a Si vacancy near the interface of SiO2 on 4H-SiC(1-100), 3.7 Å into the 4H-SiC from interface 1, at a site bonded to 4 C by r2SCAN (remark: one site in one model; shallow levels aren't counted; the defect moves or rebonds away from this site) -> favoured charge state with the Fermi energy at the 4H-SiC VBM 2 e, stable charge state for EF at the 4H-SiC conduction band minimum -3 e
LaCl3(10-10), ligand transfer Cl* + Sn(acac)2 → acac* + SnCl(acac), which hands acac to a top La atom (originally bonded to 8 Cl), 1.96 nm² cell by transition-state theory on rev-vdW-DF2//r²SCAN+rVV10 (remark: r2SCAN+rVV10 missed its lab check on barriers; the products lie above the transition state) -> common logarithm of the elementary-step rate constant in s⁻¹ at 150 °C, referenced to an intermediate 9.4, common logarithm of the elementary-step rate constant in s⁻¹ at 250 °C, referenced to an intermediate 10.0, common logarithm of the elementary-step rate constant in s⁻¹ at 350 °C, referenced to an intermediate 10.4